First-principles data

| formula | system | functional | remark | binding energy E_b of the oxygen 1s level with respect to the vacuum level of the surface without adsorbates (calibrated to one measured line) [eV] | O 1s core-level shift with respect to the substrate line [eV] |
|---|---|---|---|---|---|
| TMS-silylated amorphous SiO₂ with 2.1 O-SiMe3 and 2.1 OH per nm² | O atom (in C5H8O2; bonded to H and C; donating an H bond to O) of reacted acetylacetone (enol) (turned into C6H11O2 (with CH3 from the slab, on Si)), areal coverage of 0.69 per square nanometer | PBEsol ΔSCF on r2SCAN+rVV10 geometries | its lab check passed, but had no case like this; one small patch, and a learned potential made the glass; the surface is metastable, as it has a lower form; other products may be lower | 537.71 | 0.16 |
| hydroxylated (1̄11) face of monoclinic-phase HfO₂ bearing 2.3 terminal and 2.3 bridging OH groups per square nanometer | O atom (bonded to C) of intact adsorbed RuCpEt(CO)2, areal coverage of 0.76 per square nanometer | HSE06 ΔSCF on r2SCAN+rVV10 geometries | its lab check passed, but had no case like this | 538.91 | 3.71 |